Computed values

Calculations on an anatase TiO₂ supercell of 8 formula units with 1 Ti replaced by Pb and 1 O vacancy (configuration: lowest energy found, stress: zero, space group: Cm, axes: ideal anatase with a ≤ b) with PBEsol on r²SCAN+rVV10 geometries (remark: not checked against measurements; the anatase cell is partly reconstructed) yield a mean Born effective charge of Ti along a of 6.07 e, a mean Born effective charge of Ti along b of 5.35 e, a mean Born effective charge of Ti along c of 5.37 e, a mean Born effective charge of Pb along a of 3.78 e, a mean Born effective charge of Pb along b of 2.80 e and a mean Born effective charge of Pb along c of 3.57 e.
Calculations on an O atom (bonded to 1 In and 2 Ga at 1.85 to 2.19 Å) (the higher in coupling of 2 such) in a-InGaZnO₄ obtained at a quenching rate of 3 K ps⁻¹ (pristine structure from quench run 5) with LAK on r²SCAN geometries (remark: such values missed their lab check; a learned potential made the glass) yield a quadrupole coupling C_Q of ¹⁷O of 5.32 MHz.
Calculations on the reaction C6H15OSi* + H* → C6H16OSi at a full inhibitor layer of butyl(dimethylamino)dimethylsilane (bound by SiMe2(nBu)(NMe2) + H* → SiC6H15* + C2H7N; 2.5 per nm²) on a-HfO₂ slab with 6.7 surface OH per nm² (A = 1.19 nm² per cell) with r²SCAN+rVV10 (remark: crowded by its periodic images; one patch of a glass that a learned potential made) yield a H-O distance at the transition state (a bond that the reaction forms) of 1.23 Å, a O-H distance at the transition state (a bond that the reaction breaks) of 1.18 Å, a O-Hf distance at the transition state (a bond that the reaction breaks) of 2.21 Å, a lower bound on the transition state's imaginary frequency of 692 cm-1 and a zero-point correction to the activation barrier of -0.11 eV.
With RPBE//rev-vdW-DF2, we obtain for the net ALD reaction WCl₆(g) + 5 SiH₂I₂(g) → WSi₂(s) + 10 HI(g) + 3 SiCl₂(g) (remark: this method missed its lab check, putting depositions too far uphill) an electronic reaction energy of 5.71 eV, a reaction free energy with each gas at 1 bar (200 °C) of 0.61 eV, a reaction free energy with each gas at 1 bar (300 °C) of -0.33 eV and a reaction free energy with each gas at 1 bar (400 °C) of -1.26 eV.
Calculations on the reaction Si-O + H2O → Si-OH + H-O of one molecule with one Si-O bond in amorphous CaMgSi2O6 (at one 1.62 Å bond picked as typical, with the attacked Si bonded to 4 O, and the leaving O to 1 Si and 2 Ca at angles of 94° and 108° to the bond) with transition-state theory on r²SCAN+rVV10 (remark: not checked against measurements; a learned potential made the glass; other bonds change too; may be several orders of magnitude too high; the search is unsure in glasses with a metal; the highest of 2 saddles; a higher saddle may lie on the way; no tunnelling or back reaction) yield a log10 of the rate per bond in s⁻¹ (in equilibrium with the gas at 1 bar, 25 °C) of -12.6.
Calculations on the reaction [C7H5O2]* + HfCl4 → Cl* + [C7H5O2]HfCl3 at a full inhibitor layer of benzoic acid (bound by PhCOOH + NH2* → C7H5O2* + NH3; 4.3 per nm²), less one molecule per cell, on amorphous Si3N4 with 4.3 NH2 and 4.3 NH per nm² (1.16 nm² cell, gas at 10 Pa) with transition-state theory on HSE06-D3(BJ)//r²SCAN+rVV10 (remark: not checked against measurements; its edge-sharing tetrahedra may be unusually reactive; one patch of a glass that a learned potential made; the slab has a lower form; with estimated vibrations) yield a log10 of the rate constant of the reaction from the adsorbed state in s⁻¹ (250 °C) of -6.4.
With r²SCAN+rVV10, we obtain for monoclinic (P21/c) ZrO2 with Gd on 6.25% of the cation sites and F on 3.12% of the anion sites (stress-free, one quasi-random Zr30Gd2O62F2 cell) a density of 5.957 g/cm³ and an effective polar phonon frequency of 342 cm-1.
With r²SCAN+rVV10, we obtain for the etch step (*Ge)3GeH + HF(g) + HF(g) → (*Ge)3GeF + HF(g) + H2(g) (HF replacing H, with a second HF as the proton's relay) on Ge(111) with a monolayer of H (one on each outermost Ge atom) (simulation cell of 1.25 nm²) (remark: its k-points omit Γ, so the gap may be too wide) a highest occupied level of the slab (before the step, relative to vacuum) of -4.69 eV, a lowest unoccupied level of the slab (before the step, relative to vacuum) of -3.21 eV and a highest occupied level of the slab (after the step, with any gaseous product gone, relative to vacuum) of -4.99 eV.
With ωB97M-V/C-PCM//B3LYP-D4, we obtain for the oxidation by aqueous Cl₂ of the Si–Si bond in silicon modeled as a SiH₂(SiH₃)–SiH₃ cluster (3 additional explicit water molecules, 1 M etchant, single-step oxidation) (remark: this method missed its lab check; the change with temperature is unreliable) a log10 of the Eyring rate per bond in s⁻¹ (80 °C, 1 mol/L of etchant) of -4.2.
Calculations on an extra Ru atom in amorphous Zr2Al2O7 (charge -1, Fermi level at mid-gap, mean over cells' lowest sites) with HSE06 on r²SCAN geometries (remark: not checked against measurements; a learned potential made the glass) yield a solution energy (against a free Ru atom) of -0.48 eV.
With PBEsol ΔSCF on r²SCAN+rVV10 geometries, we obtain for a Cl atom (bonded to 3 Co of the surface) of reacted AlMe2Cl (split into CH3Al (on Co), CH3 (on Co) and Cl (on Co)) on bare Co(0001) (coverage 1.19 per nm²) (remark: its lab check passed, but had no case like this; other products may be lower) a core-level Cl 2p3/2 binding energy (from the Fermi level, calibrated to one measured line) of 198.77 eV.
With rev-vdW-DF2 on r²SCAN+rVV10 geometries, we obtain for the reaction Si-N + H2O → Si-OH + H-N of one molecule with one Si-N bond in amorphous Si₄₆N₃₂C₂₆H₂₈ (SiCN:H, [H] = 21 at.%) (at one 1.79 Å bond picked for a low transition state and for a low product, with the attacked Si bonded to 1 H and 3 N, and the leaving N to 3 Si at angles of 89° and 120° to the bond) (remark: barely checked against measurements; the glass is a bond-switching model; this glass's gap and easiest reactions may be those of defects; probably about 0.2 eV too low, to judge by coupled cluster on molecules; the highest of 2 saddles) a transition-state energy (relative to the free gas and the empty glass) of 0.38 eV and an activation barrier (from the molecule's lowest state beside the bond) of 1.03 eV.
Calculations on the dissociation of adsorbed CH₂CCH into adsorbed CH₂CC and H on Cu(111) with optB88-vdW//rev-vdW-DF2 (remark: the same calculation in rev-vdW-DF2 missed its lab check) yield an activation barrier from the adsorbed reactant of 1.48 eV.
Calculations on bond scission in SiICH₃* yielding SiCH₃* + I* on hexagonal MoSi₂(10-11) terminated by Si atoms with harmonic transition-state theory on RPBE//rev-vdW-DF2 yield a log10 of the forward rate constant in s⁻¹ (200 °C) of 10.5, a log10 of the forward rate constant in s⁻¹ (300 °C) of 10.9 and a log10 of the forward rate constant in s⁻¹ (400 °C) of 11.2.
With PBE0-D3(BJ), we obtain for the gas-phase reaction RuCp2 + NH3 → RuCp(NH2) + CpH (remark: not checked against measurements; the saddle lies below the separated products; the barrier from the reactants' complex may be much higher) an activation enthalpy at 298 K (one step, from separated reactants) of 219.0 kJ/mol and an activation entropy at 298 K and 1 bar (one step, from separated reactants) of -126 J/(mol K).
Calculations on wurtzite GaN with Mg on 16.7% of the cation sites and Si on 16.7% of the cation sites ((0001) film at +2% biaxial strain, one quasi-random Ga32Mg8Si8N48 cell, single domain) with r²SCAN+rVV10 (remark: this method missed its lab check) yield a piezoelectric constant d33,f of a clamped film (along its normal) of 3.84 pm/V.